With DFT (r2SCAN), we obtain for vacancy-ordered double perovskite Cs2TeBr6 (space group Fm-3m) (element: Br) a principal component of the electric field gradient at the bromine nucleus of 37.20 10²¹ V/m², a ηQ(Br) of 0.00, a ⁷⁹Br nuclear quadrupole coupling constant of 277.7 MHz and a ⁷⁹Br NQR frequency of 138.8 MHz.